Computed values

HSE06 on r²SCAN geometries predicts that an O atom (bonded to 1 Ga and 2 Zn at 1.87 to 1.93 Å) in a-InGaZnO$_4$ obtained at a quenching rate of 270 K ps⁻¹ (quenched, defect-free, sample ID 8) (remark: such values missed their lab check; a learned potential made the glass) has a ¹⁷O quadrupole coupling C_Q (eQV_zz/h) of 4.34 MHz.